Simulation summary

Crystal  Symmetry  System  Functional  Remark  Result
amorphous InGaZnO4 quenched at 270 K/ps  -  O atom (bonded to 3 In; 3.78 Å from the defect) at an O vacancy (charge 0; the missing O was bonded to 2 In and 1 Ga; nearest metals Ga at 1.7 Å, In at 2.0 Å, In at 2.5 Å, Zn at 2.9 Å and In at 3.0 Å)  HSE06 on r2SCAN geometries  such values missed their lab check; a learned potential made the glass  ¹⁷O quadrupole coupling C_Q (eQV_zz/h) 4.84 MHz
AlN  P63mc  ordered alloy with Mg on 1 of 8 Al sites, wurtzite structure, neutral Al7MgN8 cell of symmetry P3m1, in tension along [0001], other stresses relaxed  HSE06 on r2SCAN geometries  on a coarse k-mesh that may miss the band edges  E_g at the highest stress reached in r2SCAN (highest filled to lowest empty state, 0 if the impurity supplies carriers) 0.00 eV
gas-phase reaction GaMe2(OEt) → GaMe2(OH) + C2H4  -  -  transition-state theory on CCSD(T)//PBE0-D3(BJ)  not checked against measurements  log10 of the first-order rate coefficient at the high-pressure limit, in s⁻¹, at 200 °C -15.7; log10 of the first-order rate coefficient at the high-pressure limit, in s⁻¹, at 300 °C -10.6; log10 of the first-order rate coefficient at the high-pressure limit, in s⁻¹, at 400 °C -6.9
the transition state of the gas-phase silylation SiHCl3 + SiHCl3 → SiHCl2SiCl3 + HCl  -  singlet path  ωB97X-D3(BJ)  -  interatomic distance R(Si-Cl) of the cleaving bond 2.50 Å; MBO of the breaking Si–Cl bond 0.55; interatomic distance R(H-Si) of the cleaving bond 1.76 Å; MBO of the breaking H–Si bond 0.33; Si–Si bond-forming distance 2.65 Å; Mayer bond order (MBO) of the Si–Si bond being formed 0.49
interstitial O in a non-crystalline In-Ga-Zn mixed oxide (In:Ga:Zn = 2:1:1 by moles of metal)  -  at a site where it rests at charge 0 as a peroxide ion, with O bonded to Zn at 2.09 Å, Zn at 2.13 Å, In at 2.36 Å, and O bonded to Ga at 1.95 Å, Zn at 2.08 Å, In at 2.36 Å, Fermi level at the conduction band minimum, against ½O2  hybrid DFT (HSE06)  a learned potential made the glass; not checked against measurements, and a related check on crystals missed; a single hole may be bound too weakly; one site in one model; includes a lasting rearrangement of the glass  charged-state formation energy (q = -1) 0.46 eV
Al3Ru2  I4/mmm  no grain boundaries, completely diffuse surface scattering, orientation average  r2SCAN + spin-orbit coupling + a Boltzmann size-effect model  not checked against measurements; its bulk resistivity comes from a calculation that missed its lab check  electrical resistivity as a 5 nm thin film at 295 K 32.5 μΩ·cm; electrical resistivity as a 10 nm thin film at 295 K 23.0 μΩ·cm; electrical resistivity as a 20 nm thin film at 295 K 17.7 μΩ·cm; electrical resistivity as a 50 nm thin film at 295 K 14.3 μΩ·cm
Al,Ga-codoped m-ZrO2 (P21/c), 3.12% Al and 3.12% Ga per cation site, compensating V_O on 1.56% of O sites  -  zero external stress, random alloy modelled by one Zr30AlGaO63 SQS  DFT (r2SCAN)  not checked against measurements  pseudocubic lattice parameter, shortest axis 5.152 Å; intermediate edge length of the pseudocubic cell 5.179 Å; longest cell edge in the pseudocubic setting 5.341 Å
MoO3(ads) → MoO2(ads) + O(ads) on the Mo(110) surface  -  -  rev-vdW-DF2  this method missed its lab check  activation energy from the adsorbed reactant 0.26 eV; transition-state energy referenced to the vapour-phase reactant -5.91 eV
gas-phase dissociative electron attachment e⁻ + HfCl3(OPh) → HfCl2(OPh) + Cl⁻  -  -  ωB97M-V//ωB97X-D3(BJ)  not checked against measurements  0 K thermochemical limit for the reaction 1.71 eV
P42/nmc Hf0.5Zr0.5O2 containing 6.25% uncompensated V_O per O site  -  zero external stress, random alloy modelled by one Hf16Zr16O60 SQS  r2SCAN+rVV10  not checked against measurements  tr(ε_∞)/3 5.89
freestanding Hf0.5Zr0.5O2 membrane with (010) faces and 6 cation layers, derived from the polar oIII polymorph (Pca2_1)  -  P along c, Hf and Zr ordered on alternate planes, 1 NH substituted for as many O per 27 Å² on each face  LDA on r2SCAN+rVV10 geometries  not checked against measurements; sensitive to the arrangement of H  unsigned vacuum potential jump ΔV_vac between opposite faces 0.02 eV
Si  Fd-3m  (111) cleavage with H occupying interstitial sites on the fracture plane, H in the uncleaved crystal, H areal density 3.9 nm⁻², i.e. 1 per 2 primitive 2D cells, uncharged cell, interlayer spacing 2.36 Å at the cut  DFT (r2SCAN)  -  H Bader charge -0.66 e; closest H-Si contact 1.649 Å; out-of-plane expansion at the sheet 0.33 Å
unsupported (110) slab of rutile SnO2 (space group P42/mnm) containing 4 cation layers  -  relaxed in-plane lattice parameters, as-cut surface areas, clean surfaces  LDA on r2SCAN+rVV10 geometries  not checked against measurements  surface energy (mean of both faces) 1.32 J/m^2; formation energy from the bulk rutile polymorph (P42/mnm) 441.3 meV per cation; unsigned vacuum potential jump ΔV_vac between opposite faces 0.00 eV
the reaction Ir(Me-amd)(CO)* → Ir(Me-amd)* + CO* on Al/Ir-terminated IrAl(110)  -  Me-amd: N,N'-dimethylacetamidinate  rev-vdW-DF2  this method missed its lab check  activation energy from the adsorbed reactant 1.12 eV
S-decorated O vacancy near the interface of amorphous Al2O3 on amorphous InGaZn4O7  -  0.2 angstroms inside the Al2O3 (amorphous) from interface 1  HISS  one site in one model; the same calculation in HSE06 missed its lab check  ε(+2/0) − E_VBM, a-InGaZn4O7 1.89 eV
α-cristobalite SiO2(101) with 4.9 single silanols per nm²  -  reaction O-H* + AlMe2(OiPr) → O-AlMe2* + iPrOH (first ligand exchange), 1.63 nm² cell  rev-vdW-DF2//r2SCAN+rVV10  not checked against measurements  pre-reaction adsorption energy (negative = energetically favorable) -1.46 eV; energy of the separated products relative to the separated reactants -0.71 eV; final-state energy with the by-product desorbed, referenced to the isolated reactants (best site found) -1.00 eV; energy of the adsorbed products relative to the separated reactants, prior to desorption -1.98 eV; gaseous product desorption energy 1.27 eV
bare TiN(100)  -  C atom (bonded to 2 F and C, and to Ti of the surface; one of 2 alike) of intact adsorbed hexafluorobutadiene, coverage 0.86 per nm²  r2SCAN ΔSCF on r2SCAN+rVV10 geometries  its lab check passed, but had no case like this; partly dissociated, with a bond stretched by over 18%; at best metastable, as a reacted form is lower  C 1s binding energy (referenced to the Fermi level, calibrated to one measured line) 287.34 eV
clean (0001) surface of ruthenium  -  reaction Ru(tmm)(CO)3 → C7H5O3Ru* + H* (by C-H scission; Ru(tmm)(CO)3 = tricarbonyl(trimethylenemethane)ruthenium) at a full inhibitor layer of 1,2,4-triazole (bound by triazole → C2H3N3*; 3.8 per nm²), less one molecule per cell,, A = 1.57 nm², P = 10 Pa  transition-state theory on rev-vdW-DF2//r2SCAN+rVV10  not checked against measurements; assumes that the H is carried off; from a constrained structure, not a true saddle; the inhibitors move aside, over an unknown barrier; the top may be a constrained point on the way into the layer; with estimated vibrations  log10(r_net / s⁻¹) per site at 150 °C, competing reactions neglected 4.2; log10(r_net / s⁻¹) per site at 250 °C, competing reactions neglected 4.1; log10(r_net / s⁻¹) per site at 350 °C, competing reactions neglected 3.7
amorphous In-Ga-Zn-O (In:Ga:Zn = 3:1:1)  -  O atom (bonded to 2 In, 1 Ga and 1 Zn; 2.91 Å from the defect) at an O vacancy holding one H (charge -1; as H on metal; the missing O was bonded to 2 In and 2 Zn; nearest metals Zn at 2.0 Å, In at 2.3 Å, In at 2.4 Å, Ga at 2.5 Å and Zn at 2.6 Å)  DFT (r2SCAN)  such values missed their lab check; a learned potential made the glass; it may ionize in a larger cell; metals trap two of the electrons, and in HSE06 such forms are almost never as stable as charge +1  ¹⁷O quadrupole coupling C_Q (eQV_zz/h) -2.64 MHz; electric field gradient asymmetry parameter 0.16
Al  Fm-3m  brittle cleavage along a (111) sheet of Li solutes occupying Al lattice sites, 3.63 Li atoms/nm² (1 per 4 primitive surface cells), charge-neutral supercell, cleaved between atomic layers 2.30 Å apart  DFT (r2SCAN)  not checked against measurements  change in rigid work of separation per Li atom relative to the pure crystal -0.23 eV; theoretical cohesive strength for rigid-block separation 12.6 GPa; relative change in peak traction with respect to the pure crystal -7.5 %
fluorosilicate glass (SiOF) with 7% F (modelled as Si36F8O68)  -  reaction Si-F + NH3 → Si-NH2 + HF of one molecule with one Si-F bond, lowest found in a search over such bonds  rev-vdW-DF2 on r2SCAN+rVV10 geometries  barely checked against measurements; the glass is a bond-switching model; probably about 0.2 eV too low, to judge by coupled cluster on molecules  relative TS energy ΔE_TS (w.r.t. the gas-phase reactant and guest-free glass) 0.40 eV
the gas-phase ion-pair formation e⁻ + Rh(O2CH)3 → Rh(O2CH)2⁻ + O2CH⁺ (rearranged) + e⁻  -  -  PBE0-D3(BJ)//ωB97X-D3(BJ)  not checked against measurements  0 K thermochemical limit for the reaction 8.65 eV
amorphous In-Zn oxide (In:Zn = 1:5)  -  H atom (neighbours Zn at 1.67 Å (which has 3 O), Zn at 1.68 Å (3 O); nearest O at 2.27 and 2.49 Å) at interstitial H (charge 0; as H on metal; nearest metals Zn at 1.7 Å, Zn at 1.7 Å, In at 2.8 Å, Zn at 3.0 Å and In at 3.0 Å)  LAK on r2SCAN geometries  a learned potential made the glass; the structure isn't a minimum in HSE06; this form is never the stable one in HSE06  s contribution to the local spin moment in the PAW sphere 0.061 electrons
EtOH adsorbed on bare Cu2O(111)  -  molecular adsorption, coverage 0.81 nm⁻²  RPBE-D3//r2SCAN+rVV10  -  adsorption energy, negative when adsorption is favourable -1.24 eV